Computed values

With HSE, we obtain for the (11-20) surface of NiAu2Sb6 (space group P-31m) (10.2 Å film) (remark: doubtful: it includes the strain energy of another functional's geometry) a surface energy of 0.56 J/m2.
Calculations on In$_{2}$AlNP$_{2}$ (space group Imm2, no. 44) with HSE yield a calculated smallest direct gap of 0.720 eV.
Calculations on BaSr2In3Sn3H3 (space group R3) with PET-OMAD-S (machine-learned potential) yield a formation energy of -0.45 eV/atom.
Calculations on a neutral missing O atom (VO) (next to 1 In and 2 Sc) in Sc$_{2}$IrInO$_{8}$ (space group Cmmm, no. 65) (24 atoms per supercell) with GGA-PBEsol yield a density of states within about 0.4 eV of the Fermi level of 0.474 states/eV per atom.
Calculations on the (110) surface of Ge2STe (space group P21/m) (6.6 Å film) with GGA-PBEsol yield a surface energy of 0.30 J/m2.
With r²SCAN, we obtain for a vanadium dopant on a Ta site (site 1 of 3) in Ta$_{6}$MoC$_{7}$ (space group C2/m, no. 12) (1 out of 18) a density of states within about 0.4 eV of the Fermi level of 0.328 states/eV per atom.
Calculations on Sc$_{2}$AlN (space group P6$_{3}$/mmc, no. 194) with HSEsol yield an elastic constant C33 of 250.7 GPa, an elastic constant C44 of 86.86 GPa and a Poisson's ratio (Hill average) of 0.202.
With DFT-LDA, we obtain for a W dopant on a Zr site (W$_\text{Zr}$) in cubic ZrV$_{2}$O$_{7}$ (space group Pa$\bar{3}$, no. 205) (1 out of 4) (remark: doubtful: it includes the strain energy of another functional's geometry) a substitution energy of 3.94 eV.
With HSE, we obtain for a Bi dopant on a Ge site (BiGe) in GeSi$_{4}$C$_{4}$Sn (space group Cm, no. 8) (1 out of 5) a density of states within about 0.4 eV of the Fermi level of 0.095 states/eV per atom.
With MS1, we obtain for a WMo$_{3}$(110) slab (space group Fm$\bar{3}$m, no. 225) (4.4 Å thick layer) a work function of 4.34 eV.
Calculations on Nb$_{3}$TeCl$_{7}$ (space group P$\bar{3}$m1, no. 164) with rVV10 yield a mean electron effective mass of 5.05 m_e.
With r²SCAN, we obtain for a ScAl$_{2}$(11$\bar{2}$0) slab (space group P6/mmm, no. 191) (6.7 Å thick layer) a mean distance to the nearest neighbour of 2.744 Å, a distance between the film's outermost nuclei of 4.677 Å and a shortest distance between two atoms of 2.600 Å.
With r²SCAN, we obtain for a neutral Zr-on-Zn antisite (ZrZn) in MgZrRhZn (space group F$\bar{4}$3m, no. 216) (32 atoms per supercell) a mean outward shift of the defect site's first shell of neighbours of 0.071 Å and a largest shift of a host atom of 0.110 Å.
Calculations on Ti$_{2}$Ta$_{2}$Co$_{4}$Al$_{5}$Ni$_{3}$ (space group Cm, no. 8) with MACE-MPA-0 (machine-learned potential) (remark: doubtful: the cell and its end members may not have kept one structure) yield an energy of mixing from TiTaCo2Al4 and TiTaCo2Ni4 in the Pmm2 structure of 64.20 meV/atom.
Calculations on a neutral missing Nb atom (VNb) in K$_{2}$NbRuO$_{6}$ (space group Fm$\bar{3}$m, no. 225) (40 atoms per supercell, pure elements as reference) with HSE (remark: doubtful: it includes the strain energy of another functional's geometry) yield a formation energy of 8.89 eV.
Calculations on a neutral Rb-on-K antisite in K1 Nb1 O4 Rb2 (space group I-42m, #121) (32-atom supercell) with GGA-PBEsol yield a calculated widest gap near the Fermi level of 3.322 eV and a calculated gap between filled and empty levels of 3.322 eV.